Simulation summary

wurtzite AlN (P6$_3$mc), Zn at the Al position, charge +1, spin 1, about Cs symmetry, nucleus: Al with 4 N at 1.87 to 1.91 Å, 1.91 Å from the atom with the most spin, mean of 3 alike by r2SCAN on HSE06 geometries (remark: the isotropic part lacks core polarization) -> ²⁷Al Fermi contact coupling A$_{iso}$ -10.1 MHz, ²⁷Al anisotropic hyperfine constant b (A∥ = a + 2b) 0.48 MHz